Mo Σ9(114) GB + O (interstitial, site 2) | r2SCAN | segregation energy normalised per defect -1.89 eV | grain boundary energy 0.675 J/m^2 | grain boundary expansion 0.488 angstrom | GB resistance-area product (RA) 0.964 fΩ m²
a Σ5 twist (100) grain boundary in Mo, second form, with its tight atom taken out | r2SCAN | segregation energy normalised per defect -2.06 eV | grain boundary energy 2.89 J/m^2 | grain boundary expansion 0.336 angstrom | GB resistance-area product (RA) 1.078 fΩ m²